Simulation summary

HfSb in P213 | PET-OMat-S (machine-learned potential) | compression modulus 107 GPa
dimolybdenum carbide in Pbcn, orthorhombic, biaxially strained by +0.5% in the (100) plane | OFR2 | near-Fermi-level density of states (DOS, window half-width ≈ 0.4 eV) 0.570 states/eV per atom
Al6Ni2Co3Rh in I4/mmm, tetragonal | r2SCAN meta-GGA (remark: doubtful) | compression modulus 177 GPa
stannite SnHgCu2S4 | PET-OMAD-S (machine-learned potential) | formation energy -0.34 eV/atom
Sr2IrRhZn4 in Amm2, +3.38% shear strain between [001] and [100] | HISS | near-Fermi-level density of states (DOS, window half-width ≈ 0.2 eV) 0.414 states/eV per atom | elastic strain energy 1.092 meV atom⁻¹ | shear stress τ 0.470 GPa
CuAl2GeO6 in P-3m1 | r2SCAN+D3(BJ) | near-Fermi-level density of states (DOS, window half-width ≈ 0.2 eV) 0.331 states/eV per atom | spin polarization near the Fermi level -94.99 % | largest on-site spin moment 0.732 μ_B
Mo4Ti in C2/m, monoclinic, biaxially strained by +2% in the (010) plane | EAM (force field) | elastic strain energy 14.35 meV atom⁻¹ | average in-plane stress (σxx + σyy)/2 (tensile > 0) 6.927 GPa
Al5PSb4 in R3m, rhombohedral, biaxially strained by +0.5% in the (0001) plane | r2SCAN meta-GGA | computed bandgap energy 0.63 eV